the antipolar Pbca phase of HfO2 with Tb substituted on 6.25% of the cation sites and 1.56% of the O sites vacant for charge compensation (zero external stress, random alloy modelled by one Hf30Tb2O63 SQS) was studied in DFT (PBEsol) (remark: not checked against measurements), where its pseudocubic lattice parameter, shortest axis equals 5.025 Å, its second-longest pseudocubic lattice parameter equals 5.070 Å and its pseudocubic long-axis length equals 5.234 Å.